DFT results

[PBEsol] Mg3ZnO4 (space group Cm), Na substituting for Mg (site 1 of 3), 1 in 12: computed largest energy gap near the Fermi level = 2.451 eV, computed energy gap between occupied and unoccupied states = 0.000 eV
[r²SCAN+D3(BJ)] Nb₂PtSe₆ (space group C2/m, #12), ultrathin sheet, 1 layer (remark: doubtful): workfunction = 5.24 eV
[r2SCAN] ordered Ba₀.₅Sr₀.₅RuO₃(100) (space group I-42m, #121), 11.1 Å film: E_surf = 1.29 J m⁻²
[LDA] NiTi₄C₂ (space group Cmcm, #63), substitutional Fe impurity at the Ni site, 1 in 6: DOS near EF (about ±0.4 eV) = 0.615 states/eV per atom
[PBEsol] RhTi₂ (space group I4/mmm, #139), substitutional Si impurity at the Ti site, 1 in 18: substitutional energy = -0.65 eV
[PBEsol] Mg₂SrF₆ (space group P-31m, #162): Hill-averaged shear modulus GH = 32.72 GPa, polycrystalline Young's modulus (Hill) = 85.27 GPa, C11 = 122.8 GPa, C12 = 55.63 GPa, C13 = 53.02 GPa, C33 = 89.47 GPa
[r2SCAN] Co5Se8 (space group F-43m): DOS near EF (about ±0.4 eV) = 0.562 states/eV per atom
[GAM] NiPt₄Co₄ (space group I4/mmm, #139): net magnetic moment μ = 1.13 μ_B/atom
[PBEsol] MnTiSc₂Si₂ (space group P-4m2, #115): a = 3.723 angstrom, c = 7.023 angstrom, theoretical density = 4.245 g cm⁻³, average nearest-neighbor distance = 2.603 angstrom, closest atom–atom distance = 2.538 angstrom
[r2SCAN] AlZrMg, film with its surfaces parallel to the (10-10) planes, about 14 Å thick (on the ordered crystal's own axes), with In for the outermost Al (remark: doubtful: the average over energy may be far from the value at the Fermi level itself, and can even change the other way): DOS near EF (about ±0.2 eV) = 0.731 states/eV per atom
[HSE06] ZnSe(110) (space group P4₂/mnm, #136), 12.1 Å film (remark: doubtful: the cell's symmetry or starting geometry may have kept it from a lower structure): computed lowest direct bandgap = 0.683 eV; vs lab value: ZnSe (F-43m): band gap 2.7 eV (p-type)
[r2SCAN] Pt3CuAl2 (space group P4/mmm), Zn substituting for Cu, 1 in 4: a = 2.842 angstrom, c = 10.46 angstrom, ⟨dNN⟩ (dopant site, 12-fold coordination) = 2.752 angstrom, ΔV/V (per-atom volumes) = 0.496 %